Calculated properties

Task: estimate the r²SCAN ΔSCF on r²SCAN+rVV10 geometries result for an N atom (in C3H10NSi; bonded to H and Si, and to Ti of the surface) of the adsorbed product of the step SiMe3(NHSiMe3) → SiMe3* + NHSiMe3* on clean TiN(100) (0.86 nm⁻² coverage) (remark: not checked against measurements; the program warned about the relaxation's electronic state; the product may have lower forms).
Answer: initial-state part of the N 1s shift (relative to N bonded to H and 2 Si in gaseous SiMe3(NHSiMe3), after adding the adsorbate-free surface's work function) -0.71 eV